Calculated properties

- InGa$_3$NAs$_3$ (P3m1, #156): DFT-LDA (remark: doubtful: it includes the strain energy of another functional's geometry) formation energy per atom -0.12 eV atom⁻¹
- HfCuSiP (P4/nmm, #129): GAM formation energy per atom -0.58 eV atom⁻¹
- Zr$_4$Ni$_5$Au$_3$Sn$_4$ (P-43m, #215): r2SCAN meta-GGA formation energy per atom -0.38 eV atom⁻¹
- CoPO (P2$_1$3, #198): DFT (PBEsol) formation energy per atom -1.09 eV atom⁻¹
- Ba$_3$Sc$_2$Bi$_4$ (C2/m, #12): DFT (PBEsol) formation energy per atom -0.81 eV atom⁻¹
- CaWO$_4$ (P2/c, #13): mBEEF (remark: doubtful: it includes the strain energy of another functional's geometry) formation energy per atom -2.83 eV atom⁻¹; vs expt.: CaWO4 (I41/a): formation enthalpy = -1645.2 kJ/mol (single crystal, 298 K)
- Cr3Hf4 (I4/mmm): PET-OMat-S (machine-learned potential) formation energy per atom 0.17 eV atom⁻¹
- Cd$_2$HgSSe$_2$ (Cmc2$_1$, #36): SevenNet-l3i5 (machine-learned potential) formation energy per atom -0.47 eV atom⁻¹
- Pd8Zn2Bi (C2/m): WC (remark: doubtful: it includes the strain energy of another functional's geometry) formation energy per atom -0.32 eV atom⁻¹
- ordered Zr$_{0.5}$Ti$_{0.5}$FeIrGa (P-4m2, #115): r2SCAN meta-GGA formation energy per atom -0.56 eV atom⁻¹
- NbPt$_7$ (Fm-3m, #225): MACE-MPA-0 (machine-learned potential) formation energy per atom -0.29 eV atom⁻¹
- Ag$_3$SCl$_2$ (Immm, #71): DFT-LDA (remark: doubtful: it includes the strain energy of another functional's geometry) formation energy per atom -0.31 eV atom⁻¹
- Mn$_3$C$_4$ (Immm, #71): MACE-MPA-0 (machine-learned potential) formation energy per atom 0.54 eV atom⁻¹
- Pb2I3Br (P-3m1): DFT-LDA formation energy per atom -0.81 eV atom⁻¹
- ordered TlBr$_{0.8}$I$_{0.2}$ (C2/m, #12): DFT-LDA (remark: doubtful: it includes the strain energy of another functional's geometry) formation energy per atom -0.88 eV atom⁻¹
- V$_3$Pd (Pm-3m, #221): PET-OMat-S (machine-learned potential) formation energy per atom 0.02 eV atom⁻¹